CH₂N₅Rb (space group Pnma, No. 62) by r2SCAN+rVV10 -> field gradient Vzz (H) 3.30 ×10²¹ V/m², field gradient's asymmetry (H) 0.17, quadrupole coupling size (H) 0.228 MHz, highest NQR line (H) 0.180 MHz
AuCoLa₂ (space group R3̄m, No. 166) by DFT-r2SCAN -> field gradient Vzz (La) -2.24 ×10²¹ V/m², field gradient's asymmetry (La) 0.00, quadrupole coupling size (La) 11.2 MHz, highest NQR line (La) 2.39 MHz, field gradient Vzz (Co) -1.02 ×10²¹ V/m², field gradient's asymmetry (Co) 0.00